LiBa2ScSi2 in P-4m2 by r2SCAN+rVV10 => shear modulus 22 GPa, Young's modulus 55 GPa
LiV2O4 in Fd-3m by r²SCAN => energy of formation -2.61 eV/atom
Ag2CuPS4 in I-42m by HSE06 => calculated band gap 1.70 eV
barium gold indium phosphide (Ba24AuIn16P31) in P1 by r²SCAN => net moment 0.00 μB/atom
LiCu2Cd4Ga3Se10 in C2 by HSE06 => calculated band gap 1.45 eV
tin germanide (SnGe9) in I-4 by r²SCAN => volume 23.8 Å³/atom
CdP6ON10 in C2/m by r2SCAN+rVV10 => density 3.90 g/cm³, cohesive energy 4.76 eV/atom
Ag3Po2 in P-421m by r²SCAN => net moment 0.00 μB/atom
CsReO4 in Pbcn by r2SCAN+rVV10 => calculated band gap 4.78 eV
CsTi10Ge10Sb10 in I4/mmm by r2SCAN+rVV10 => mean surface energy of the equilibrium shape 0.83 J/m², share of the equilibrium shape on its main form of face 52 %, flatness of the equilibrium shape 2.61, elongation of the equilibrium shape 1, sphericity of the equilibrium shape 0.80, formation energy of a 5 nm particle -0.325 eV per atom
AlSi6C7H in P-3m1 by r2SCAN+rVV10 => volume 10.3 Å³/atom
molybdenum aluminum silicide (MoAlSi) in Pnma by r²SCAN => calculated band gap 0.00 eV
YTi2O5F in Pnma by HSE06 => net moment 0.00 μB/atom
sodium silver antimonide (Na2AgSb) in Cmcm by HSE06 with spin-orbit coupling => excess of the least direct gap over the band gap by HSE06 with spin-orbit coupling 0.11 eV, narrowing of HSE06's band gap by spin-orbit coupling 0.06 eV
Na3Ge3TaSi2O14 in P1, (101) surface by r²SCAN => surface energy 0.88 J/m2
barium bismuth magnesium oxide (Ba3Bi2MgO9) in P63/mmc by r²SCAN => net moment 0.00 μB/atom